Simulation summary

Compound  System  Functional  Remark  E_coads of both molecules prior to reaction, negative for binding [eV]  Reaction energy from separated reactants to separated products [eV]  Reaction energy from separated reactants to separated products at the most favorable site found [eV]  Relative energy of the adsorbed product state before desorption (separated reactants = 0) [eV]  E_des (both gaseous products) [eV]
(101) face of α-cristobalite (SiO2) bearing 4.9 single silanols (≡Si–OH) per square nanometre  reaction O-H* + Si(OEt)4 + MeNH2 → O-Si(OEt)3* + EtOH + MeNH2 (first ligand exchange), 1.63 nm² cell  RPBE//r2SCAN+rVV10  not checked against measurements  -0.27  -0.13  -0.15  -0.44  0.31